Q: What does r2SCAN + T-matrix and Boltzmann transport give for the Zn$_{i}$ defect in β-gallium(III) oxide (+2 charge state, 1 × 10²⁰ defects per cm³, excluding scattering by free carriers, isotropic average) (remark: this method missed its lab check on dopants that give free carriers; the defect's scattering is probably a little low)?
A: The κ$_{lat}$ at 300 K with defect-induced IFC changes alone (defect mass set to zero) is 13.9 W/(m·K).

Q: What does HSE06 (partly with r2SCAN force constants) + T-matrix and Boltzmann transport give for the Al$_{i}$ defect in c-silicon (charge state +2, 1 unpaired electron, free-carrier scattering neglected, defect concentration 1 × 10²⁰ cm⁻³) (remark: the same calculation in r2SCAN missed its lab check on dopants that give free carriers; leaves out scattering by the defect's spin or reorientation)?
A: The κ$_{lat}$ at 300 K with defect-induced IFC changes alone (defect mass set to zero) is 134 W/(m·K).

Task: estimate the PBEsol (partly with r2SCAN force constants) + T-matrix and Boltzmann transport result for the Fe$_{i}$ defect in α-gallium(III) nitride (q = +1, S = 3/2, without phonon–carrier scattering, orientational average) (remark: the same calculation in r2SCAN missed its lab check on dopants that give free carriers; the defect's scattering is probably a little low; leaves out scattering by the defect's spin or reorientation).
Answer: phononic thermal conductivity at 300 K with 1 × 10¹⁷ defects per cubic centimeter 224 W/(m·K), lattice thermal conductivity κ$_{L}$ (300 K, 1e18 defects/cm³) 218 W/(m·K), 300 K lattice thermal conductivity at a defect density of 1E19 cm-3 178 W/(m·K), lattice thermal conductivity (LTC) with 1 × 10^20 defects/cm^3 at T = 300 K 87.9 W/(m·K) and lattice thermal conductivity κ$_{L}$ (300 K, 1e21 defects/cm³) 29.2 W/(m·K)

Q: What does PBEsol (partly with r2SCAN force constants) + T-matrix and Boltzmann transport give for the Cr$_{Zn}$ defect in zincite (zinc(II) oxide) (charge state +2, 2 unpaired electrons, free-carrier scattering neglected, defect concentration 1 × 10²⁰ cm⁻³, directionally averaged) (remark: the same calculation in r2SCAN missed its lab check on dopants that give free carriers; leaves out scattering by the defect's spin or reorientation)?
A: The κ$_{L}$ (300 K, defect mass perturbation only) is 45.8 W/(m·K).

Task: estimate the r2SCAN + T-matrix and Boltzmann transport result for H on C's site in 4H-SiC (P63mc) (4H polytype, quasi-cubic (k) C site, charge -1, H relaxed off the site, no free-carrier scattering, 1e20 defects/cm³) (remark: this method missed its lab check on dopants that give free carriers; the defect's scattering is probably a little low; rough, as a distortion around the defect is nearly unstable).
Answer: lattice thermal conductivity perpendicular to the c axis at 300 K 103 W/(m·K) and κ$_{L}$ ∥ c at 300 K 102 W/(m·K)

Q: What does HSE06 (partly with r2SCAN force constants) + T-matrix and Boltzmann transport give for the C$_{i}$ defect in zinc-blende indium(III) phosphide (F$\bar{4}$3m, No. 216) (q = +2, without phonon-carrier scattering) (remark: the same calculation in r2SCAN missed its lab check on dopants that give free carriers; the defect's scattering is probably a little low; rough, as it's largely extrapolated to long waves; from a small supercell, whose images affect the defect strongly)?
A: The lattice thermal conductivity κ$_{L}$ (300 K, 1e21 defects/cm³) is 6.41 W/(m·K).

Task: estimate the r2SCAN + T-matrix and Boltzmann transport result for interstitial B in zinc-blende GaAs (F-43m) (charge -1, no free-carrier scattering, 1e20 defects/cm³) (remark: this method missed its lab check on dopants that give free carriers; the defect's scattering is probably a little low).
Answer: κ$_{lat}$ at 300 K with defect-induced IFC changes alone (defect mass set to zero) 15.5 W/(m·K)

Task: estimate the r2SCAN + T-matrix and Boltzmann transport result for the Cu$_{Sn}$ defect in rutile stannic oxide (P4$_{2}$/mnm, No. 136) (charge state -1, 2 unpaired electrons, free-carrier scattering neglected, defect concentration 1 × 10²⁰ cm⁻³, directionally averaged) (remark: this method missed its lab check on dopants that give free carriers; the defect's scattering is probably a little low; leaves out scattering by the defect's spin or reorientation).
Answer: lattice thermal conductivity κ$_{L}$ at 300 K including only the force-constant perturbation of the defect 40.3 W/(m·K)

Task: estimate the PBEsol (partly with r2SCAN force constants) + T-matrix and Boltzmann transport result for the Mn$_{Zn}$ defect in indium gallium zinc oxide (ZnInGaO$_{4}$) (R3m, No. 160) (ordered approximant, q = +3 defect with 2 unpaired e⁻, 1E20 defects/cc, free-carrier scattering not included) (remark: the same calculation in r2SCAN missed its lab check on dopants that give free carriers; the defect's scattering is probably a little low; leaves out scattering by the defect's spin or reorientation; the real, disordered material conducts heat much less well).
Answer: lattice thermal conductivity perpendicular to the c axis at 300 K 17.7 W/(m·K) and κ$_{L}$ ∥ c at 300 K 12.5 W/(m·K)

Q: What does r2SCAN + T-matrix and Boltzmann transport give for the C$_{i}$ defect in zinc-blende gallium(III) phosphide (F$\bar{4}$3m, No. 216) (q = +1, S = 1/2, no scattering by free electrons or holes) (remark: this method missed its lab check on dopants that give free carriers; the defect's scattering is probably a little low; leaves out scattering by the defect's spin or reorientation)?
A: The phononic thermal conductivity at 300 K with 1 × 10¹⁷ defects per cubic centimeter is 103 W/(m·K), the lattice thermal conductivity κ$_{L}$ (300 K, 1e18 defects/cm³) is 97.5 W/(m·K), the 300 K lattice thermal conductivity at a defect density of 1E19 cm-3 is 71.8 W/(m·K), the lattice thermal conductivity (LTC) with 1 × 10^20 defects/cm^3 at T = 300 K is 36.2 W/(m·K) and the lattice thermal conductivity κ$_{L}$ (300 K, 1e21 defects/cm³) is 15.5 W/(m·K).

Q: What does PBEsol (partly with r2SCAN force constants) + T-matrix and Boltzmann transport give for the Au$_{Hf}$ defect in baddeleyite-type hafnia (charge state -3, off-site Au (interstitial–vacancy-like), free-carrier scattering neglected, defect concentration 1×10²⁰ cm⁻³, directionally averaged) (remark: the same calculation in r2SCAN missed its lab check on dopants that give free carriers; the defect's scattering is probably a little low; the host's anharmonic force constants fit less well than usual)?
A: The κ$_{ph}$ at 300 K for a 20 nm phonon-boundary scattering length is 3.98 W/(m·K), the κ$_{ph}$ at 300 K for a 100 nm phonon-boundary scattering length is 5.32 W/(m·K) and the κ$_{ph}$ at 300 K for a 1000 nm phonon-boundary scattering length is 6.95 W/(m·K).

Task: estimate the r2SCAN + T-matrix and Boltzmann transport result for the Ti$_{C}$ defect in cubic diamond (carbon) (charge state -1, 1 unpaired electron, free-carrier scattering neglected, defect concentration 1 × 10²⁰ cm⁻³) (remark: this method missed its lab check on dopants that give free carriers; leaves out scattering by the defect's spin or reorientation; rough, as its electronic state depends on the k-points).
Answer: κ$_{L}$ (300 K, defect mass perturbation only) 729 W/(m·K) and lattice thermal conductivity κ$_{L}$ at 300 K including only the force-constant perturbation of the defect 526 W/(m·K)

Q: What does HSE06 (partly with r2SCAN force constants) + T-matrix and Boltzmann transport give for B on In's site in bixbyite In2O3 (Ia-3) (C2-symmetric In site, charge +2, B relaxed off the site, no free-carrier scattering, 1e20 defects/cm³) (remark: the same calculation in r2SCAN missed its lab check on dopants that give free carriers; the defect's scattering is probably a little low)?
A: The κ$_{ph}$ at 300 K for a 20 nm phonon-boundary scattering length is 3.09 W/(m·K), the κ$_{ph}$ at 300 K for a 100 nm phonon-boundary scattering length is 4.64 W/(m·K) and the κ$_{ph}$ at 300 K for a 1000 nm phonon-boundary scattering length is 7.39 W/(m·K).

Task: estimate the PBEsol (partly with r2SCAN force constants) + T-matrix and Boltzmann transport result for the Ni$_{Al}$ defect in wurtzite aluminum nitride (orientation-averaged, 1E20 defects/cm3, defect charge -2 e, 1 unpaired e⁻, free-carrier scattering not included) (remark: the same calculation in r2SCAN missed its lab check on dopants that give free carriers; the defect's scattering is probably a little low; leaves out scattering by the defect's spin or reorientation; sensitive to a small gap between the defect's levels).
Answer: lattice thermal conductivity κ$_{L}$ at 300 K including only the force-constant perturbation of the defect 136 W/(m·K)

Q: What does r2SCAN + T-matrix and Boltzmann transport give for the H$_{Sb}$ defect in zinc-blende gallium antimonide (neutral, H relaxed off-center, resembling a vacancy-interstitial pair) (remark: this method missed its lab check; rough, as an atom is too loosely held to be harmonic)?
A: The phononic thermal conductivity at 300 K with 1 × 10¹⁷ defects per cubic centimeter is 35.8 W/(m·K), the lattice thermal conductivity κ$_{L}$ (300 K, 1e18 defects/cm³) is 32.7 W/(m·K), the 300 K lattice thermal conductivity at a defect density of 1E19 cm-3 is 21.8 W/(m·K) and the lattice thermal conductivity (LTC) with 1 × 10^20 defects/cm^3 at T = 300 K is 8.73 W/(m·K).

Task: estimate the HSE06 (partly with r2SCAN force constants) + T-matrix and Boltzmann transport result for the As$_{Se}$ defect in cubic zinc(II) selenide (charge state -1, free-carrier scattering neglected, defect concentration 1 × 10²⁰ cm⁻³) (remark: the same calculation in r2SCAN missed its lab check on dopants that give free carriers; the change in the bonds probably reaches beyond the atoms calculated).
Answer: κ$_{L}$ (300 K, defect mass perturbation only) 17.5 W/(m·K)